Calculated properties

[r2SCAN+rVV10] Rb₂PuTe₃ (C2/m, #12): distance between the nearest plutonium and tellurium atoms = 3.08 Å, distance between the nearest rubidium and tellurium atoms = 3.47 Å
[r²SCAN] Eu₂AlSbO₇ (Imma, #74): distance between the nearest aluminum and oxygen atoms = 1.95 Å, distance between the nearest antimony and oxygen atoms = 1.97 Å, distance between the nearest europium and oxygen atoms = 2.19 Å
[r²SCAN] TiTaB (Cmcm): nearest-neighbour spacing d(B–B) = 1.86 Å, distance between the nearest tantalum and boron atoms = 2.40 Å, distance between the nearest titanium and boron atoms = 2.55 Å
[r²SCAN] Sc₄Co₃Sb₄ (Pm, #6): distance between the nearest cobalt and antimony atoms = 2.52 Å, distance between the nearest scandium and cobalt atoms = 2.70 Å
[r2SCAN+rVV10] BiAs (Fm3̄m, #225): distance between the nearest bismuth and arsenic atoms = 2.98 Å
[r²SCAN] SrMgSn (P6₃mc, #186): distance between the nearest magnesium and tin atoms = 2.95 Å, distance between the nearest strontium and tin atoms = 3.38 Å
[r2SCAN+rVV10] MgH₂P₂O₆·4H₂O (P1̄, #2): distance between the nearest hydrogen and oxygen atoms = 0.97 Å, distance between the nearest phosphorus and oxygen atoms = 1.50 Å, distance between the nearest magnesium and oxygen atoms = 2.04 Å
[r2SCAN+rVV10] Rb₃Tl₃BaI₈ (R3̄m, #166): distance between the nearest barium and iodine atoms = 3.44 Å, distance between the nearest thallium and iodine atoms = 3.50 Å, distance between the nearest rubidium and iodine atoms = 3.62 Å
[r2SCAN+rVV10] CsBa2I5 (Immm): distance between the nearest barium and iodine atoms = 3.33 Å, distance between the nearest cesium and iodine atoms = 4.16 Å
[r2SCAN+rVV10] C₄₀H₂₆Br₂ (C2, #5): distance between the nearest carbon and hydrogen atoms = 1.08 Å, nearest-neighbour spacing d(C–C) = 1.36 Å, distance between the nearest carbon and bromine atoms = 1.90 Å
[r2SCAN+rVV10] Cs₃Sc₂Br₉ (P6₃/mmc, #194): distance between the nearest scandium and bromine atoms = 2.54 Å, distance between the nearest cesium and bromine atoms = 3.81 Å
[r²SCAN] Cr₂TiSe₄ (Cm, #8): distance between the nearest titanium and selenium atoms = 2.51 Å, distance between the nearest chromium and selenium atoms = 2.54 Å
[r²SCAN] Ti₂MnCo₃ (P3̄m1, #164): distance between the nearest titanium and cobalt atoms = 2.49 Å, distance between the nearest manganese and cobalt atoms = 2.52 Å
[r²SCAN] CsCu(SO₄)₂ (P1̄, #2): distance between the nearest sulfur and oxygen atoms = 1.45 Å, distance between the nearest copper and oxygen atoms = 1.84 Å, distance between the nearest cesium and oxygen atoms = 3.12 Å
[r²SCAN] Na₂NiPdH₆ (Fm3̄m, #225): distance between the nearest nickel and hydrogen atoms = 1.64 Å, distance between the nearest palladium and hydrogen atoms = 1.83 Å, distance between the nearest sodium and hydrogen atoms = 2.46 Å
[r²SCAN] MoNi₁₂Al₃ (P4/mmm, #123): distance between the nearest nickel and aluminum atoms = 2.46 Å, nearest-neighbour spacing d(Ni–Ni) = 2.48 Å, distance between the nearest molybdenum and nickel atoms = 2.51 Å